Computed values

1. orthorhombic Bi2TeO6 (#64): r²SCAN density 8.82 g/cm³, energy above competing phases 8 meV/atom, cohesive energy 3.91 eV/atom
2. monoclinic Li2SnO3 (#12): r²SCAN density 5.03 g/cm³, cohesive energy 4.55 eV/atom; vs experiment: Li2SnO3 (β, C2/c): density = 4.98 g/cm³ (single crystal, X-ray density, X-ray diffraction)
3. LaIrGaSn2 (P4/nmm): BEEF-vdW density 8.71 g/cm³, states at Fermi level 0.43 per eV per atom
4. Li3NbO4 (P2/c): r²SCAN+rVV10 density 4.02 g/cm³, energy above competing phases 6 meV/atom, cohesive energy 5.54 eV/atom
5. K2SrHgF6 (P21/c): r²SCAN density 4.42 g/cm³, cohesive energy 3.84 eV/atom
6. La2RhGa (Amm2): r²SCAN density 7.26 g/cm³, energy above competing phases 47 meV/atom, cohesive energy 4.74 eV/atom, states at Fermi level 0.72 per eV per atom
7. tetragonal TiCl2F2 (#139): r²SCAN+rVV10 density 2.51 g/cm³, energy above competing phases 34 meV/atom, cohesive energy 4.60 eV/atom
8. Y2Co2Ga (Immm): r²SCAN density 6.44 g/cm³, energy above competing phases 70 meV/atom, cohesive energy 4.43 eV/atom, states at Fermi level 0.35 per eV per atom
9. trigonal Ti3As4Se2S4 (#164): r²SCAN density 4.15 g/cm³, energy above competing phases 5 meV/atom, cohesive energy 4.25 eV/atom, states at Fermi level 0.23 per eV per atom
10. orthorhombic LiAg2VO4 (#31): r²SCAN density 5.32 g/cm³, energy above competing phases 24 meV/atom, cohesive energy 4.59 eV/atom
11. orthorhombic CsBaPt2 (#59): GGA-PBE density 8.04 g/cm³, energy above competing phases 125 meV/atom, cohesive energy 3.87 eV/atom, states at Fermi level 0.29 per eV per atom
12. orthorhombic CuGaCl4 (#20): r²SCAN density 2.99 g/cm³, energy above competing phases 10 meV/atom, cohesive energy 3.07 eV/atom
13. tetragonal LaZrBi (#139): r²SCAN+rVV10 density 8.35 g/cm³, energy above competing phases 132 meV/atom, cohesive energy 4.99 eV/atom, states at Fermi level 0.79 per eV per atom
14. Rb2GeTeO6 (P-31c): r²SCAN density 5.03 g/cm³, cohesive energy 4.07 eV/atom
15. Lu5ScGa10O24 (C2): r²SCAN density 7.36 g/cm³, energy above competing phases 53 meV/atom, cohesive energy 5.79 eV/atom
16. monoclinic U2Nb2O11 (#12): r²SCAN density 6.85 g/cm³, energy above competing phases 78 meV/atom, cohesive energy 6.67 eV/atom
17. orthorhombic LaNi4In (#65): r²SCAN density 8.55 g/cm³, energy above competing phases 25 meV/atom, cohesive energy 4.42 eV/atom, states at Fermi level 0.50 per eV per atom
18. ZnBeSe2 (I-42d): r²SCAN+rVV10 density 4.93 g/cm³, energy above competing phases 9 meV/atom, cohesive energy 3.62 eV/atom
19. rhombohedral HfPt3 (#166): r²SCAN density 19.70 g/cm³, energy above competing phases 10 meV/atom, cohesive energy 6.99 eV/atom, states at Fermi level 0.15 per eV per atom
20. CsPa3As4 (R-3m): GGA-PBE density 8.20 g/cm³, energy above competing phases 16 meV/atom, cohesive energy 5.09 eV/atom, states at Fermi level 0.98 per eV per atom
21. tetragonal ReMn2Ir3 (#123): r²SCAN density 17.40 g/cm³, cohesive energy 6.20 eV/atom, states at Fermi level 0.602 per eV per atom
22. hexagonal ThAuGe (#194): r²SCAN+rVV10 density 12.23 g/cm³, energy above competing phases 10 meV/atom, cohesive energy 5.55 eV/atom, states at Fermi level 0.80 per eV per atom
23. tetragonal La3Si2 (#127): GGA-PBE density 5.62 g/cm³, energy above competing phases 1 meV/atom, cohesive energy 5.00 eV/atom, states at Fermi level 1.27 per eV per atom; vs experiment: density = 5.633 g/cm³ (X-ray)
24. ThCr2Si2-type SmIr2Si2: GGA-PBEsol density 11.91 g/cm³, states at Fermi level 0.41 per eV per atom
25. HfPd2Ag (I4/mmm): r²SCAN density 12.61 g/cm³, energy above competing phases 49 meV/atom, cohesive energy 4.94 eV/atom, states at Fermi level 0.37 per eV per atom
26. tetragonal La2ON (#141): r²SCAN density 7.18 g/cm³, energy above competing phases -70 meV/atom, cohesive energy 6.24 eV/atom, states at Fermi level 0.30 per eV per atom
27. monoclinic KNaO (#8): r²SCAN density 2.53 g/cm³, cohesive energy 2.80 eV/atom
28. Na4SiO4 (Cmcm): r²SCAN density 2.68 g/cm³, energy above competing phases 76 meV/atom, cohesive energy 4.46 eV/atom; vs experiment: Na4SiO4 (hexagonal): density = 2.5 g/cm³
29. Lu2HgS4 (P-1): r²SCAN+rVV10 density 6.57 g/cm³, energy above competing phases 38 meV/atom, cohesive energy 4.88 eV/atom
30. K2Li3InO4 (Ibam): r²SCAN density 3.30 g/cm³, energy above competing phases 67 meV/atom, cohesive energy 3.76 eV/atom
31. tetragonal CuGa5Te8 (#111): r²SCAN+rVV10 density 5.72 g/cm³, energy above competing phases 7 meV/atom, cohesive energy 3.17 eV/atom
32. orthorhombic VW2B4 (#71): r²SCAN density 11.79 g/cm³, energy above competing phases 32 meV/atom, cohesive energy 7.01 eV/atom, states at Fermi level 0.31 per eV per atom